monoclinic CdIn2GeSb3As [#8]
functional: hybrid DFT (HSE06)
CdIn2GeAs4–CdIn2GeSb4 mixing energy (I-42m endmembers as reference): 11.57 meV atom⁻¹

monoclinic CdIn2GeSbAs3 [#8]
functional: hybrid DFT (HSE06)
CdIn2GeAs4–CdIn2GeSb4 mixing energy (I-42m endmembers as reference): 14.49 meV atom⁻¹